Calculated properties

* kermesite (Sb2OS2) (P-1): perturbation theory (r2SCAN) electronic dielectric constant supplied to AMSET 7.8
* hexagonal CaBi₂O(BO₃)₂ (P6₃/m, no. 176): G0W0 with spin-orbit coupling calculated band gap 4.03 eV
* Ca2Bi (I4/mmm): r2SCAN+rVV10 D_calc 4.91 g/cm^3, formation energy with respect to competing phases -6 meV per atom, crystal binding energy relative to isolated atoms 3.26 eV atom⁻¹
* orthorhombic Mg₂WO₅ (Cmcm, no. 63): r2SCAN meta-GGA cell volume per atom 12.0 Å^3/atom
* orthorhombic TaNb₂B₄ (Immm, no. 71): r2SCAN meta-GGA cell volume per atom 10.4 Å^3/atom
* monoclinic BaV₃O₈ (P2₁/m, no. 11), (010) facet: r2SCAN meta-GGA surface energy per unit area 0.64 J/m²
* monoclinic SrCa₃Cu (P2₁/m, no. 11): r2SCAN meta-GGA elastic shear modulus 7 GPa, Young's modulus E 18 GPa
* tetragonal ThGeSe (I4/mmm, no. 139): r2SCAN meta-GGA heat of formation -1.45 eV atom⁻¹
* orthorhombic CuFeGaO₄ (Imma, no. 74): r2SCAN+U net spin moment 0.00 μB/atom
* tetragonal Sr₃Ge₂O₇ (I4/mmm, no. 139): r2SCAN meta-GGA heat of formation -2.58 eV atom⁻¹
* rhombohedral ZrNI (R-3m, no. 166): HSE06 hybrid DFT calculated band gap 1.45 eV
* FeCo4Ga (C2/m), (310) surface: r2SCAN meta-GGA electron work function 4.77 eV